Calculated properties

| compound | space group | system | functional | remark | result |
|---|---|---|---|---|---|
| Σ11 (332)[1-10] symmetric tilt grain boundary in rock-salt TiN | - | - | r²SCAN | not checked against measurements | grain boundary energy 2.305 J/m²; excess volume per area 0.46 Å |
| gas-phase dissociative electron attachment e⁻ + BH(OMe) → B(OMe) + H⁻ | - | - | PBE0-D3(BJ)//ωB97X-D3(BJ) | not checked against measurements | thermochemical threshold energy at 0 K 1.92 eV |
| Si2N2O with an amorphous structure | - | reaction Si-O + NH3 → Si-NH2 + H-O of one molecule with one Si-O bond, at one 1.63 Å bond picked for a low transition state, with the attacked Si bonded to 3 O and 1 N, and the leaving O to 2 Si at an angle of 122° to the bond | r2SCAN+rVV10 | this method missed its lab check on reaction energies; a learned potential made the glass; the attacked bond doesn't fully break | reaction energy (from the free gas and the empty glass, negative if favourable) 0.00 eV |
| W | Im-3m | Au on W's site | GGA-PBEsol | this method missed its lab check | isotropic principal value of the elastic dipole (positive if it expands the crystal) 2.7 eV |
| Rh (rhodium) | Fm-3m | free-standing 0.27 nm thick (110) film, 2 atomic layers, 300 K, current along [001] | r²SCAN | not checked against measurements | ballistic conductance per width (Fermi level shifted by -0.2 eV) 4.38 G₀/nm; ballistic conductance per width (Fermi level shifted by -0.1 eV) 4.51 G₀/nm; ballistic conductance per width (Fermi level shifted by +0.1 eV) 5.60 G₀/nm; ballistic conductance per width (Fermi level shifted by +0.2 eV) 6.23 G₀/nm |
| a shorted capacitor of tetragonal (P4mm) PbTiO3 (001) between Pt(001) electrodes | - | 17 cation planes thick, ending in PbO, fcc Pt strained to fit the film, abrupt single-domain model, with Ca in place of all the outermost cations at its top interface | RPBE on r2SCAN+rVV10 geometries | not checked against measurements; carriers spilled into the film in r2SCAN+rVV10, so barriers and fields reflect a pinned band edge, not the interface; such voltages were far off in lab checks, mostly with the wrong sign | built-in voltage (top electron barrier minus bottom, at zero displacement field) -0.56 V |
| bare RuAl(110) surface | - | C atom (bonded to H, 2 C and Co; one of 6 alike) of intact adsorbed CoCp2, coverage 1.00 per nm² | r2SCAN+rVV10 | partly dissociated, with a bond stretched by over 18%; at best metastable, as a reacted form is lower | bond length C-H 1.08 Å; bond length C-C 1.42 Å; bond length C-Co 1.97 Å; height above the adsorbate-free surface's top heavy atom 3.7 Å |
| I elimination from cyclo[CH(SiI)CHCHCHCH]* to give cyclo[CH(Si)CHCHCHCH]* + I* on the Si-terminated (011) face of RhSi in the MnP structure (b < a < c) | - | - | RPBE//rev-vdW-DF2 | the saddle has no imaginary mode on a rigid slab | activation barrier from the adsorbed reactant 0.44 eV |
| alpha-aluminum fluoride | - | Cu on the Al site (Cu_{Al}), in the growth that favours it most, with chemical potentials relative to the elements of -3.33 eV for Cu and -12.17 eV for Al | r2SCAN with HSE06 band edges | an unsure finite-size correction; not checked against measurements | formation energy with Fermi level at valence band top (charge -2) 14.28 eV |
| the reaction CH3OH* → CH2OH* + H* on Si-terminated NbSi2(10-12) | - | - | optB88-vdW//rev-vdW-DF2 | the same calculation in rev-vdW-DF2 missed its lab check | activation barrier from the adsorbed reactant 1.32 eV; energy of the transition state relative to the gas-phase reactant 0.70 eV |
| stepped Mo(321) with one Mo atom at a depth of 4.0 Å replaced by Ti | - | - | RPBE on rescaled rev-vdW-DF2 geometries | the same calculation in rev-vdW-DF2 missed its lab check on pure metals | substitution energy (Ti taken from solid Ti, Mo returned to solid Mo) -0.79 eV |
| sixth transition state in the aqueous cleavage of the Si-N bond of Si(NH2)3-N(CH3)SiH3 (a cluster model of SiCN) by water (helped by H3PO4) | - | 3 further explicit waters, etchant at 1 mol/L, associative path; at this point: Si-O breaks | B3LYP-D4/C-PCM | - | Si-N distance (bond to the leaving group) 1.720 Å; magnitude of the imaginary frequency 74 cm-1 |
| aqueous dissociation ([HfCl(OH)(H2O)6]^2+ = [HfCl(OH)2(H2O)4]^+ + H2O + H^+) | - | - | ωB97M-V/SMD//B3LYP-D4 with no outer waters and a literature proton hydration energy | this method missed its lab check; the method's mean absolute error on like measurements is 4.1 log units | pKa at 25 °C -3.3; standard Gibbs energy of reaction at 25 °C -19.1 kJ/mol |
| hydrogenated a-C containing 36 atom % H (C96H54 supercell) | - | reaction C=C + HF → C(F)-CH of one molecule with one C=C bond, at one 1.35 Å bond picked for a low transition state, with the attacked C bonded to 3 C, and the double bond's other C to 3 C at angles of 109° and 115° to the bond, in the product | r2SCAN+rVV10 | the glass is a bond-switching model | Bader charge of the attacked C 0.40 e; Bader charge of the double bond's other C -0.01 e; Bader charge of the molecule's F -0.64 e; Bader charge of the transferred H 0.04 e |
| aqueous [Zn(HSO4)(H2O)5]⁺ | - | octahedral, singlet, ligand bound by 1 sulfuryl O, protonated at sulfuryl O; ligand, in any protonation state: sulfate | ωB97M-V/SMD//B3LYP-D4 with no outer waters | - | intrinsic atomic orbital charge on Zn 1.57 e; intrinsic atomic orbital charge on the hydrogen sulfate ligand -0.93 e; mean intrinsic atomic orbital charge per water ligand 0.07 e; intrinsic atomic orbital charge on the most positive H 0.442 e |
| Ga-substituted wurtzite Al0.67Sc0.33N (16.7% cation-site substitution) | - | (0001) film at 0% biaxial strain, one quasi-random Al24Sc16Ga8N48 cell, uniform polarization reversal through the layered hexagonal structure | r2SCAN+rVV10 | - | volume per cation site (at the transition state) 21.17 Å³; c/a ratio (at the transition state) 1.398; calculated band gap (at the transition state) 1.94 eV |
| CoCl2 surface with (10-14) orientation | - | reaction Co* + 2 Cl* + 2 NMe3(g) → Co vacancy + CoCl2(NMe3)2(g) at a top Co atom (originally bonded to 5 Cl), 1.49 nm² cell | ωB97M-V//r2SCAN+rVV10 | not checked against measurements | overall reaction energy per atom removed 0.40 eV |
| gas-phase dissociation SnCl4(NCMe)⁺ → SnCl4⁺ + MeCN | - | NCMe: acetonitrile | ωB97M-V//ωB97X-D3(BJ) | not checked against measurements | dissociation energy at 0 K 1.78 eV |
| TaCp(CO) adsorbed on Si-terminated TaSi2(10-12) | - | - | optB88-vdW//rev-vdW-DF2 | the same calculation in rev-vdW-DF2 missed its lab check; the surface itself rearranges | formation energy (against Ta(s), CH4(g), H2O(g) and H2(g)) 4.88 eV |
| c-boron arsenide | - | interstitial F diffusion, path: the lowest for long-range travel, charge -1 | r²SCAN | a rival form or path lies close; not checked against measurements | lowest principal value of the saddle's elastic dipole less the ground state's orientation average (positive if it expands the crystal) -11.0 eV; middle principal value of the saddle's elastic dipole less the ground state's orientation average (positive if it expands the crystal) 0.0 eV; highest principal value of the saddle's elastic dipole less the ground state's orientation average (positive if it expands the crystal) 20.2 eV |
| gaseous NbBr5 | - | name: niobium pentabromide | ωB97M-V without VV10//ωB97X-D3(BJ) | not checked against measurements | mean static electronic polarizability 24.0 Å³ |
| polar Pca2₁ phase of Hf0.5Zr0.5O2 with 3.12 cat.% Ga and 3.12 cat.% Ta | - | stress-free, one quasi-random Hf15Zr15GaTaO64 cell, uniform polarization reversal with the polar and spacer layers swapping roles | r²SCAN | not checked against measurements | energy of the reversed state relative to the start, with the dopants left in place -1.0 meV per formula unit; spontaneous polarization (half the charge switched along c) 49.4 μC/cm² |
| 3C-silicon carbide | F-43m | Li on the Si site (Li_{Si}) | r2SCAN with HSE06 band edges | such peaks were too low in GaN | emission peak if radiative (hole capture at charge -1) 1.06 eV |
| PtAl | P213 | free-standing 1.03 nm thick (110) film, 18 atomic layers, both faces Al-terminated and cut 0.65 Å above the next Al/Pt layer | r²SCAN | - | relaxed interlayer spacing (layers 1 and 2 from the top) 0.541 Å; relaxed interlayer spacing (layers 2 and 3 from the top) 0.587 Å; relaxed interlayer spacing (layers 3 and 4 from the top) 0.291 Å |
| RbAu4In6 | P-6m2 | r2SCAN structure | r2SCAN with spin–orbit coupling | - | product ρλ of resistivity and mean free path (constant mean free path, along a) 23.8 ×10⁻¹⁶ Ω m²; product ρλ of resistivity and mean free path (constant mean free path, along c) 13.0 ×10⁻¹⁶ Ω m²; product ρλ of resistivity and mean free path (constant mean free path, from the conductivity's mean over directions) 18.7 ×10⁻¹⁶ Ω m² |
| ZrCp(NMe2)3 adsorbed on chlorinated monoclinic HfO2(-111), with 2.3 terminal Cl and 6.9 bridging Cl per nm² | - | coverage 0.76 per nm², intact | ωB97M-V//r2SCAN+rVV10 | not checked against measurements | adsorption energy (negative if bound) -0.85 eV |
| freestanding (-111)-oriented monoclinic Hf0.5Zr0.5O2 (P21/c) thin film with a thickness of 5 cation layers | - | Hf and Zr in alternate planes, with 1 HCl taken up on each face per 44 Å² cell | r2SCAN+rVV10 | not checked against measurements | surface stress along the cell's 6.73 Å edge (positive if tensile) 2.63 N/m; surface stress perpendicular to the cell's 6.73 Å edge (positive if tensile) 2.27 N/m; magnitude of the shear surface stress along the cell's 6.73 Å edge 0.53 N/m |
| a single Mo adatom on one layer of pseudomorphic Al on Ru(0001) | - | - | GGA-PBEsol | not checked against measurements; functionals disagree on its spin; the added element's arrangement is assumed | hopping diffusion barrier in the easiest direction 0.197 eV |
| gas-phase dissociative ionization e⁻ + GeH3(NMe2) → GeH2(NMe2) + H⁺ + 2 e⁻ | - | - | PBE0-D3(BJ)//ωB97X-D3(BJ) | not checked against measurements | thermochemical threshold energy at 0 K 16.83 eV |
| glassy InGaZnO4 | - | O atom (bonded to 2 In and 2 Zn; 3.25 Å from the defect) at an O vacancy (charge 0; the missing O was bonded to 1 In, 1 Ga and 1 Zn; nearest metals Zn at 1.7 Å, Ga at 1.7 Å, In at 2.5 Å, Ga at 2.6 Å and In at 2.9 Å) | HSE06 on r2SCAN geometries | such values missed their lab check; a learned potential made the glass; includes a lasting rearrangement of the glass | quadrupole coupling C_Q of ¹⁷O 1.35 MHz |
| amorphous SiO2 with 4.1 Si-CH3 per nm² | - | C atom (in a molecule with no bond to the surface; bonded to 3 H and C; one of 4 alike) of intact adsorbed Zr(NEtMe)4, coverage 0.69 per nm² | r2SCAN ΔSCF on r2SCAN+rVV10 geometries | its lab check passed, but had no case like this; one small patch, and a learned potential made the glass | core-level C 1s binding energy (from the vacuum level of the adsorbate-free surface, calibrated to one measured line) 289.24 eV |
| CHC_ad → C2_ad + H_ad on TiSi2(021) (C49 phase, Si termination, axes b > c > a) | - | - | optB88-vdW//rev-vdW-DF2 | the same calculation in rev-vdW-DF2 missed its lab check | activation barrier from the adsorbed reactant 1.29 eV |